{"compound": "triclinic CuInSeS", "space_group": "P1, No. 1", "method": "vdW-DF2", "volume [Å³/atom]": 25.9}